First-principles data

compound & symmetry & system & method & conduction-band effective mass [mₑ] \\
\hline
KYBiTaO$_6$ & P4mm & on the lattice of KLaBiTaO6 & PBE & 0.47 \\